At the scalar-relativistic MP2 level, a neutral Ca atom interacting with a neutral Sr atom in vacuum (lowest electronic state found, head-on collision, by centre-of-mass energy) (remark: not checked against measurements) shows a minimum interatomic separation R$_{min}$ in a collision at 1 eV of 3.128 Å, a minimum interatomic separation R$_{min}$ in a collision at 3 eV of 2.571 Å, a minimum interatomic separation R$_{min}$ in a collision at 10 eV of 1.849 Å, a minimum interatomic separation R$_{min}$ in a collision at 30 eV of 1.456 Å, a minimum interatomic separation R$_{min}$ in a collision at 100 eV of 1.097 Å and a minimum interatomic separation R$_{min}$ in a collision at 300 eV of 0.819 Å.

According to scalar-relativistic LDA, a neutral N atom interacting with a neutral Os atom in vacuum (lowest electronic state found, head-on collision, by centre-of-mass energy) (remark: not checked against measurements) has a minimum interatomic separation R$_{min}$ in a collision at 300 eV of 0.661 Å, a minimum interatomic separation R$_{min}$ in a collision at 1000 eV of 0.4629 Å and a minimum interatomic separation R$_{min}$ in a collision at 3000 eV of 0.3125 Å.

At the scalar-relativistic CCSD(T) level, a neutral F atom interacting with a neutral Se atom in vacuum (lowest electronic state found, head-on collision, by centre-of-mass energy) (remark: not checked against measurements) shows a minimum interatomic separation R$_{min}$ in a collision at 1 eV of 1.358 Å, a minimum interatomic separation R$_{min}$ in a collision at 3 eV of 1.306 Å, a minimum interatomic separation R$_{min}$ in a collision at 10 eV of 1.193 Å, a minimum interatomic separation R$_{min}$ in a collision at 30 eV of 1.041 Å, a minimum interatomic separation R$_{min}$ in a collision at 100 eV of 0.841 Å and a minimum interatomic separation R$_{min}$ in a collision at 300 eV of 0.636 Å.

At the scalar-relativistic ωB97M-V level, a neutral Ru atom interacting with a neutral Re atom in vacuum (lowest electronic state found, head-on collision, by centre-of-mass energy) (remark: not checked against measurements; lacks spin-orbit coupling, which matters here) shows a minimum interatomic separation R$_{min}$ in a collision at 1 eV of 1.733 Å, a minimum interatomic separation R$_{min}$ in a collision at 3 eV of 1.665 Å, a minimum interatomic separation R$_{min}$ in a collision at 10 eV of 1.538 Å, a minimum interatomic separation R$_{min}$ in a collision at 30 eV of 1.374 Å and a minimum interatomic separation R$_{min}$ in a collision at 100 eV of 1.159 Å.

At the scalar-relativistic r2SCAN level, a neutral Mn atom interacting with a neutral Pt atom in vacuum (lowest electronic state found, head-on collision, by centre-of-mass energy) (remark: not checked against measurements; lacks spin-orbit coupling, which matters here) shows a minimum interatomic separation R$_{min}$ in a collision at 1 eV of 1.710 Å, a minimum interatomic separation R$_{min}$ in a collision at 3 eV of 1.647 Å, a minimum interatomic separation R$_{min}$ in a collision at 10 eV of 1.508 Å, a minimum interatomic separation R$_{min}$ in a collision at 30 eV of 1.316 Å and a minimum interatomic separation R$_{min}$ in a collision at 100 eV of 1.074 Å.

At the scalar-relativistic CCSD(T) level, an isolated neutral Ru–Ru atom pair (lowest electronic state found, head-on collision, by centre-of-mass energy) (remark: not checked against measurements; less sure, as one determinant describes the pair poorly) shows a minimum interatomic separation R$_{min}$ in a collision at 10 eV of 1.484 Å, a minimum interatomic separation R$_{min}$ in a collision at 30 eV of 1.330 Å and a minimum interatomic separation R$_{min}$ in a collision at 3000 eV of 0.4877 Å.

According to scalar-relativistic Hartree-Fock, a neutral Ca atom interacting with a neutral Re atom in vacuum (lowest electronic state found, head-on collision, by centre-of-mass energy) (remark: not checked against measurements) has a minimum interatomic separation R$_{min}$ in a collision at 300 eV of 0.849 Å, a minimum interatomic separation R$_{min}$ in a collision at 1000 eV of 0.617 Å and a minimum interatomic separation R$_{min}$ in a collision at 3000 eV of 0.4376 Å.

According to scalar-relativistic CCSD(T), a neutral Li atom interacting with a neutral Te atom in vacuum (lowest electronic state found, head-on collision, by centre-of-mass energy) (remark: not checked against measurements) has a minimum interatomic separation R$_{min}$ in a collision at 1000 eV of 0.337 Å and a minimum interatomic separation R$_{min}$ in a collision at 3000 eV of 0.2042 Å.